ScF₃(100) surface at its five-coordinated site, reaction Sc(OH)2* + F* + H2O(g) → Sc(OH)3* + HF(g) at a top Sc atom (originally bonded to 5 F), A = 1.62 nm² per surface cell
functional: r2SCAN+rVV10
remark: not checked against measurements; includes a rearrangement of the surface
energy of reaction for ligand uptake: 0.60 eV

aqueous H₂O₂/F⁻ oxidation of the Ge-Si bond in a Ge(OH)₃-SiH₃ cluster representing SiGe, microsolvated by 3 additional waters, 1 M etchant with its components preassociated, oxidation via a stepwise route
functional: ωB97M-V/SMD//B3LYP-D4
remark: this method missed its lab check
free energy of the third intermediate referenced to infinitely separated reactants (bond cleaved, no new group in its place) at 25 °C: -47.6 kJ/mol
ΔG(TS4) vs. separated reactants (Si–F cleavage, 25 °C): 4.5 kJ/mol
Gibbs energy of the fourth intermediate relative to the separated reactants (with the bond broken and nothing in its place, 25 °C): -18.9 kJ/mol
Gibbs energy of the fifth transition state relative to the separated reactants (Ge-O forms, O-O breaks and H transfer, 25 °C): 41.7 kJ/mol
relative Gibbs energy of the post-reaction complex (25 °C, separated reactants as zero): -453.3 kJ/mol

glassy Ga₂O₃, 12 O atoms (those within 4 Å of the defect) at an O vacancy (charge 0; the missing O was bonded to 3 Ga; nearest metals Ga at 1.6 Å, Ga at 1.6 Å, Ga at 2.7 Å, Ga at 3.1 Å and Ga at 3.6 Å)
functional: r2SCAN
remark: not checked against measurements; a learned potential made the glass
average initial-state O 1s core-level binding energy shift relative to the same atoms in the defect-free structure: -0.14 eV

gaseous IrS2, name: iridium disulfide
functional: binary-encounter-Bethe (BEB) theory on G0W0 levels//ωB97X-D3(BJ)
remark: not checked against measurements; spin-contaminated
total ionisation cross section σ_ion for 70 eV electrons: 14.1 Å²
total ionisation cross section σ_ion for 100 eV electrons: 13.3 Å²
total ionisation cross section σ_ion for 200 eV electrons: 10.2 Å²
total ionisation cross section σ_ion for 500 eV electrons: 5.88 Å²
total ionisation cross section σ_ion for 1000 eV electrons: 3.53 Å²

tungsten nitride WN [#221], interstitial C atom (Cᵢ), ground-state site, C–W coordination number 6, carbon uptake from CH₄ with H₂ evolution
functional: RPBE on rescaled r2SCAN geometries
remark: not checked against measurements
solution energy without ZPE correction: 1.72 eV
heat of solution with the ZPE correction calculated in r2SCAN: 1.19 eV

the reaction SiF2(CH3)2* → SiF2CH3* + CH3* on Pt(111)
functional: rev-vdW-DF2
remark: this method missed its lab check
activation barrier relative to the adsorbed reactant: 1.13 eV
transition-state energy referenced to the vapor-phase reactant: 0.74 eV

(101) surface of α-cristobalite SiO₂ with 4.9 Q³ silanols per nm², reaction Mg-O-H* + Zr(NMe2)4 → Mg-O-Zr(NMe2)3* + HNMe2 (next cycle's ligand exchange; following O-H* + MgCp2 → O-Mg(C5H5)* + CpH and then O-Mg(C5H5)* + H2O → O-Mg(OH)* + CpH; the grafted Mg is bonded to two O and one OH of the surface), lateral cell size 1.63 nm²
functional: r2SCAN+rVV10
remark: this method missed its lab check on barriers; a barrierless path may exist; a lower path may exist; the starting surface has a lower form
intrinsic activation energy (adsorbed state to transition state): 0.36 eV
saddle-point energy relative to the reactant asymptote: -1.65 eV
reverse activation barrier Ea,r with respect to the adsorbed products: 1.14 eV
overall barrier height including desorption, max(Ej − Ei) over all states i and later states j: 1.28 eV

amorphous In-Ga-O with In:Ga = 1:1, O atom (bonded to 2 In and 1 Ga at 1.83 to 2.17 Å), no defects, quench #6
functional: LAK on r2SCAN geometries
remark: such values missed their lab check; a learned potential made the glass
¹⁷O quadrupole coupling C_Q (eQV_zz/h): 4.77 MHz